2H-GaS | HSE06@PBE | computed E_gap: 2.3 eV; vs experiment: band gap = 2.5 eV
CuSnO₂ (space group #99) | WC | DOS within ~0.2 eV of E_F: 0.446 states/eV per atom | average Fermi velocity: 3.296 10⁵ m/s
Pb₂CGe (space group #115) | DFT-PBE (remark: doubtful: it includes the strain energy of another functional's geometry) | formation energy per atom: 1.0 eV atom⁻¹
Ga₃Al₅As₈ (space group #156), +2.4% biaxial strain in the (11-20) plane | DFT-r2SCAN | CBM effective mass: 0.10 m_0
Ta3VO10 (space group Amm2) | PBEsol+U (remark: doubtful) | hole conductivity effective mass (directional harmonic mean): 4.276 m_0
ScTaInC (space group #164), P3m1 order with 0% unlike pairs | SevenNet-l3i5 (machine-learned potential) | relative energy E_rel (reference: P6̄m2 ordering): 79.56 meV/atom
Sr₂ZrTiO₆ (space group #25) | rev-vdW-DF2 | computed E_gap: 2.6 eV
SnGeSi₂O₈ (space group #10) | SevenNet-l3i5 (machine-learned potential) | G_H: 140.1 GPa | E_Hill: 348.9 GPa